θ-Al2O3, F_{O}-F_{O} complex, ground-state structure at each charge state q / HSE06 hybrid DFT (remark: the pair may not be bound; not checked against measurements) / transition level above the valence band top at a hydrostatic volume change of -1.5% (+2/0) 5.338 eV / transition level above the valence band top at a hydrostatic volume change of +1.5% (+2/0) 5.297 eV / transition level above the valence band top at -2% biaxial strain in the (001) plane (+2/0) 5.360 eV / transition level above the valence band top at +2% biaxial strain in the (001) plane (+2/0) 5.272 eV / transition level above the valence band top at -1% strain under uniaxial stress along [100] (+2/0) 5.338 eV / transition level above the valence band top at +1% strain under uniaxial stress along [100] (+2/0) 5.301 eV
Si, S_{Si}-Te_{Si} complex, ground-state structure at each charge state q / HSE06 hybrid DFT / transition level above the valence band top at a hydrostatic volume change of -1.5% (+2/+1) 0.782 eV / transition level above the valence band top at a hydrostatic volume change of +1.5% (+2/+1) 0.808 eV / transition level above the valence band top at -2% biaxial strain in the (001) plane in the most favourable orientation (+2/+1) 0.614 eV / transition level above the valence band top at +2% biaxial strain in the (001) plane in the most favourable orientation (+2/+1) 0.581 eV / transition level above the valence band top at -1% strain under uniaxial stress along [110] in the most favourable orientation (+2/+1) 0.721 eV / transition level above the valence band top at +1% strain under uniaxial stress along [110] in the most favourable orientation (+2/+1) 0.779 eV